Calculated properties

Formula; Symmetry; Theory; Result
tetragonal Ni2CuB2; P4/mbm, no. 127; DFT-r2SCAN; calculated band gap 0.00 eV
monoclinic BaCoPuO5; C2/c, no. 15; r2SCAN+U; "sizes of spin moments (with spin-orbit coupling, Co) 2.43 μB; sizes of spin moments (with spin-orbit coupling, Pu) 2.05 μB; net spin moment (with spin-orbit coupling) 4.88 μB per formula unit"
Ti3Pt4Sb4; I-42m; DFT-r2SCAN; "electron density of states mass 0.97 m_e; effective density of conduction states at 300 K 2.4e+19 per cm³; distance to the next conduction band 0.18 eV; hole mass 0.81 m_e; hole density of states mass 2.3 m_e; effective density of valence states at 300 K 9e+19 per cm³"
monoclinic NaH3; C2/m, no. 12; r2SCAN+rVV10; formation energy -0.08 eV/atom
hexagonal Ca5In3; P-62m, no. 189; DFT-r2SCAN; states at the Fermi level 0.24 per eV per atom
Mg2CuAu5; Pbam; DFT-r2SCAN; "interband ε2 (0.5 eV) 109; interband ε2 (0.75 eV) 40; interband ε2 (1 eV) 19; interband ε2 (1.25 eV) 10; interband ε2 (1.5 eV) 6.7; interband ε2 (2 eV) 7.8"
trigonal RbBaAsI6; P312, no. 149; r2SCAN+rVV10; formation energy -1.07 eV/atom
tetragonal Y2PtIn; P4/mmm, no. 123; DFT-r2SCAN; "mean Bader charge (Y) 1.63 e; mean Bader charge (Pt) -2.00 e; mean Bader charge (In) -1.26 e"
rhombohedral CoRh2PtAl4; R-3m, no. 166; DFT-r2SCAN; bulk modulus 197 GPa
tetragonal Sr2AcCoO5; I4/mcm, no. 140; r2SCAN+U; largest spin moment within a sphere 2.75 μB
rhombohedral Ca2PdSi; R3m, no. 160; r2SCAN+rVV10; "interband ε2 (0.5 eV) 34; interband ε2 (0.75 eV) 50; interband ε2 (1 eV) 27; interband ε2 (1.25 eV) 13; interband ε2 (1.5 eV) 7.7; interband ε2 (2 eV) 4.9"
Ta9O21(AsO4); I-4; DFT-r2SCAN; mean electron effective mass 1.10 m_e
monoclinic Pb2As3O6Br; P21/m, no. 11; DFT-r2SCAN; "electron mass (at 6° from c) 0.83 m_e; electron mass (along b) 0.90 m_e; electron mass (at 6° from the normal to the bc plane) 1.5 m_e"
tetragonal Sc4C2ON; I-4m2, no. 119; DFT-r2SCAN; mean interband ε2 from 800 to 2500 nm 12
Tl3Mn2SnCl9; P-3m1; r2SCAN+U+rVV10; "mean Bader charge (Tl) 0.81 e; mean Bader charge (Mn) 1.45 e; mean Bader charge (Sn) 1.38 e; mean Bader charge (Cl) -0.75 e"
TcC5O5Br; Pnma; r2SCAN+rVV10; "quadrupole coupling size (Br) 291 MHz; highest NQR line (Br) 146 MHz"